Calculated properties

optB88-vdW//rev-vdW-DF2 run on splitting of surface-bound WOCl4 into adsorbed WOCl3 and one chlorine adatom on the silicon-terminated (112) face of tetragonal WSi2 precovered with 5.6 iodine atoms per square nanometer, 1.24 nm² cell (remark: the same calculation in rev-vdW-DF2 missed its lab check on clean surfaces' barriers; the surface itself rearranges; the layer rearranges into a higher form than its reference, and a lower one may exist; the layer has a lower arrangement that the search missed; the barrier may be too high, as the path starts above the reactants' lowest state; the saddle has no imaginary mode on a rigid slab; may include a further rebuilding of the surface) finished: activation energy (Ea) relative to the adsorbed reactant state = 0.85 eV
harmonic transition-state theory on optB88-vdW//rev-vdW-DF2 run on reaction Ru(cymene)(tmm)* + O* → Ru(cyclo[C(C(CH3)2)CHCHC(CH3)CHCH])(tmm)* + OH* on Ru(0001) precovered with 7.5 O per nm², 1.59 nm² cell, cymene: p-cymene, tmm: trimethylenemethane (remark: the same calculation in rev-vdW-DF2 missed its lab check on clean surfaces' barriers; may be too fast, as any rise to the separated fragments isn't counted) finished: log10(kf/s⁻¹) at 200 °C, per site at unit coverages = 2.0, log10(kf/s⁻¹) at 300 °C, per site at unit coverages = 4.0, log10(kf/s⁻¹) at 400 °C, per site at unit coverages = 5.5
HISS run on diamond cubic silicon, Bi-C pair (Bi_{Si}–C_{Si}), net spin 1 μB at charge 0 and 0 μB at charge -1 (remark: such values missed their lab check) finished: vertical electron photoionization energy of the defect in charge state -1 = 0.30 eV, vertical optical emission energy, defect to valence band, charge -1 before capture = 1.13 eV
DFT (LDA) run on perovskite polymorph of LaLuO3, (110) film at 0% biaxial strain, space group P-1, pseudocubic axes a ≤ b (remark: not checked against measurements) finished: lattice constant a = 4.101 angstrom, lattice parameter b = 4.106 angstrom, c-axis length = 4.104 angstrom, volume per f.u. = 69.11 Å3, average cation–anion–cation bond angle between linked octahedra = 142.6 °, max(abs(α − 90°), abs(β − 90°), abs(γ − 90°)) = 0.8 °
rev-vdW-DF2//r2SCAN+rVV10 run on α-cristobalite SiO2(101) with 4.9 single silanols per nm², reaction Ta-O-H* + LaCp3 → Ta-O-La(C5H5)2* + CpH (next cycle's ligand exchange; following O-H* + TaCl5 → O-TaCl4* + HCl and then O-TaCl4* + H2O → O-TaCl3(OH)* + HCl and then O-TaCl3(OH)* + H2O → O-TaCl2(OH)2* + HCl and then O-TaCl2(OH)2* + H2O → O-TaCl(OH)3* + HCl and then O-TaCl(OH)3* + H2O → O-Ta(OH)4* + HCl; the grafted Ta is bonded to one O and one OH of the surface), 1.63 nm² cell (remark: not checked against measurements) finished: E_ads before reaction (negative = bound) = -1.44 eV, overall reaction energy ΔE (isolated reactants → isolated products) = -0.85 eV, reaction energy from separated reactants to separated products at the most favorable site found = -1.20 eV, energy of the adsorbed products relative to the separated reactants, prior to desorption = -1.55 eV, ΔE for desorption of the volatile product = 0.70 eV
DFT (r2SCAN) run on carbon [Fd-3m], decohesion between adjacent (310) planes, a cut that shares one atomic plane's atoms between the two sides (remark: not checked against measurements) finished: relaxed cleavage energy (sum over both faces, 1×1 cell) = 11.98 J/m^2
hybrid DFT (HSE06) run on In_Hf near the a-HfO2/a-InGaZn4O7 interface, 2.0 Å into the amorphous HfO2 from interface 2, at a site bonded to 8 O, Fermi level at the VBM of amorphous InGaZn4O7, against tetragonal In and hcp Hf (remark: one site in one model; includes a wider rearrangement of the stack; not converged with the cell's size; a hybrid's energy for a metal is a doubtful reference; not checked against measurements) finished: E_f (q = 0) = 7.57 eV
r2SCAN+rVV10 run on polar o-ZrO2 with 6.25% of the cations replaced by Sn, (001) film at +2% biaxial strain, one quasi-random Zr30Sn2O64 cell finished: average Z*_Born(Sn) = 4.52 e, average Z*_Born(Zr) = 5.36 e, average Z*_Born(O) = -2.65 e
DFT (r2SCAN) run on InAs [F-43m], in shear on (001) along [110], other stresses relaxed finished: separation of the indium–arsenic neighbours most extended by the load when sheared to 0% strain = 2.646 angstrom, separation of the indium–arsenic neighbours most extended by the load when sheared to 1.4% strain = 2.652 angstrom, separation of the indium–arsenic neighbours most extended by the load when sheared to 3.5% strain = 2.662 angstrom, separation of the indium–arsenic neighbours most extended by the load when sheared to 7% strain = 2.679 angstrom, separation of the indium–arsenic neighbours most extended by the load when sheared to 10.5% strain = 2.698 angstrom, separation of the indium–arsenic neighbours most extended by the load when sheared to 14% strain = 2.720 angstrom
hybrid DFT (HSE06) run on ZrSiO4 [I41/amd], La on Zr's site next to Y on Zr's site, charge 0, spin 1, about C1 symmetry, nucleus: Si with 4 O at 1.60 to 1.62 Å, 6.5 Å from the atom with the most spin (remark: the defect's images may have set the spin's place) finished: site spin magnetisation (Voronoi-cell integration) = -0.019 electrons, site-projected net spin of s character (PAW sphere) = -0.004 electrons, p-orbital spin population in the atom's PAW sphere = -0.011 electrons, d-orbital spin population in the atom's PAW sphere = -0.005 electrons
HISS run on wurtzite gallium nitride [P63mc], O-vacancy pair (O_{N}–V_{Ga}), net spin 2 μB at charge 0 and 1 μB at charge -1 (remark: the spin is unsure; such values missed their lab check) finished: FWHM at 0 K of the luminescence from electron capture by a centre of charge 0 = 0.45 eV, free-to-bound emission linewidth at 0 K (hole capture in charge state -1) = 0.43 eV
r2SCAN-D4//ωB97X-D3(BJ) run on the gas-phase dissociative electron attachment e⁻ + TeH(NEt2) → TeH⁻ + NEt2 (remark: not checked against measurements) finished: thermochemical threshold at 0 K = -0.59 eV
PBEsol ΔSCF on r2SCAN+rVV10 geometries run on AlN(0001), with three F for every four top Al atoms, surface Al atom (bonded to 3 N, and to Br of the adsorbate; 1.7 Å below the adsorbate-free surface's top heavy atom) beside reacted HBr (split into Br (on Al) and H (on F)), coverage 1.00 per nm² (remark: its lab check passed, but had no case like this; the slab has an unscreened polarization field; the slab's own field lowers the top's lines by roughly 0.55 eV against the substrate's; its calibration, in a metal, may not carry over; other products may be lower) finished: Al 2p3/2 core ionization energy (relative to the vacuum level of the surface with no adsorbate, calibrated using one experimental peak) = 80.12 eV
rev-vdW-DF2 run on bond-breaking step MoO2F2* → MoOF2* + O* on boron-precovered molybdenum (110), 23.2 B nm⁻², 1.12 nm² cell finished: zero-point energy correction to the forward activation energy = -0.01 eV
harmonic transition-state theory on optB88-vdW//rev-vdW-DF2 run on reaction Ni(tmeda)Cl2* → Ni(CH3N(CH2)CH2CH2N(CH3)CH3)Cl2* + H* on Ni/Si-terminated NiSi(111) precovered with 7.8 Ni per nm², 1.54 nm² cell, tmeda: tetramethylethylenediamine (remark: the same calculation in rev-vdW-DF2 missed its lab check on clean surfaces' barriers; an adsorbed state may be short-lived; it may split as it lands; may be too fast, as any rise to the separated fragments isn't counted) finished: decadic logarithm of the forward rate coefficient in s⁻¹ at 200 °C = 2.0, decadic logarithm of the forward rate coefficient in s⁻¹ at 300 °C = 3.9, decadic logarithm of the forward rate coefficient in s⁻¹ at 400 °C = 5.2
r2SCAN molecular dynamics run on copper (110) (clean starting surface, added sulfur coverage 11.2 nm⁻²), recoil ejection of S from the surface, kick along the outward normal to the S atom, which has 4 S-Cu bonds to the surface and is outermost, 0.72 nm² cell at 0 K, one trajectory after a recoil of 6.542 eV finished: force on sulfur directed back towards the surface at 8.63 fs = 2.55 eV/Å, force on sulfur directed back towards the surface at 18.4 fs = 3.24 eV/Å, force on sulfur directed back towards the surface at 28.12 fs = 2.47 eV/Å, force on sulfur directed back towards the surface at 42.51 fs = 1.63 eV/Å, force on sulfur directed back towards the surface at 60.71 fs = 0.91 eV/Å, force on sulfur directed back towards the surface at 79.16 fs = 0.47 eV/Å
hybrid DFT (HSE06) run on IGZO [P2/m], Li-W pair (Li_{Zn}–W_{In}), Ga and Zn ordered in rows, charge +1, spin 1/2, on the In site with 6 O at a mean 2.19 Å, about C1 symmetry, nucleus: In with 6 O at 2.13 to 2.29 Å, 3.34 Å from the atom with the most spin (remark: sensitive to the k-mesh; the isotropic part lacks core polarization) finished: Fermi contact hyperfine parameter a of ¹¹⁵In = 404 MHz, anisotropic ¹¹⁵In hyperfine interaction constant b (A∥ = a + 2b) = 5.89 MHz
DFT (r2SCAN) run on a-InZnO (In:Zn = 1:2), In atom (neighbours O at 2.08, 2.13, 2.18, 2.19, 2.25 and 2.31 Å; nearest metal Zn at 3.04 Å), defect-free, quenched sample 6 (remark: not checked against measurements; a learned potential made the glass) finished: initial-state In 1s core-level shift (CLS) from the mean In binding energy in the defect-free film = -0.32 eV
PBEsol + Kubo-Greenwood run on amorphous phase of Ru36Si24O40, melt-quenched, atoms at rest (remark: the same calculation in r2SCAN missed its lab check on glasses; the true value may be far higher, owing to localization; glasses richer in Si come out far too low; its elements have begun to separate, so it may depend on the cell's size; a learned potential made the glass) finished: residual (temperature-independent) part of the resistivity = 472 μΩ·cm
ωB97M-V//ωB97X-D3(BJ) run on gas-phase abstraction Pt(CH3)2(cod) + NH2 → Pt(CH2)(CH3)(cod) + NH3, cod: 1,5-cyclooctadiene (remark: this method missed its lab check on activation energies) finished: activation enthalpy ΔH‡ at 298 K for the doublet pathway from isolated reactants = 18.6 kJ mol⁻¹
LAK on r2SCAN geometries run on F-43m InAs with [Sb_As] = 1.1×10²¹ cm⁻³ (6.25% of As sites), periodic array of neutral dopants, at the undoped r2SCAN+rVV10 lattice, no spin-orbit coupling (remark: not checked against measurements) finished: number of free carriers per dopant atom in the host bands = 0.00
rev-vdW-DF2 run on Re_2 on clean MgO(100), lowest form found, unreacted with the surface (remark: the same calculation in r2SCAN+rVV10 missed its lab check) finished: per-atom dissociation energy of the supported cluster into isolated adatoms = 2.03 eV, energy required to detach a single atom from the cluster onto the bare surface as an isolated adatom = 4.06 eV, energy per atom relative to the bulk metal = 5.10 eV, Eb/n relative to isolated gas-phase atoms (positive = bound) = 2.98 eV
DFT-PBEsol run on polar orthorhombic (Pca21) HfO2 with Ca on 3.12% of the cation sites and Ta on 6.25% of the cation sites, stress-free, one quasi-random Hf29Ta2CaO64 cell, uniform polarization reversal with oxygen crossing the cation planes, through Pbcm (remark: the same calculation in r2SCAN+rVV10 missed its lab check; real films switch at far lower fields) finished: Ec,int from the path's maximum slope, forward direction = 19.2 MV/cm, backward intrinsic coercive field (maximum-slope estimate from the switching path) = 20.0 MV/cm
HSE06 ΔSCF on r2SCAN+rVV10 geometries run on bare wurtzite ZnO(10-10), C atom (in C5HF6O2; bonded to 3 F and C; one of 2 alike) of reacted hexafluoroacetylacetone (enol) (split into C5HF6O2 (on Zn) and H (on O)), coverage 0.75 per nm² (remark: not checked against measurements; other products may be lower) finished: C 1s BE shift relative to the free Hhfac molecule (C bonded to 3 F and C), 2-atom average = -1.44 eV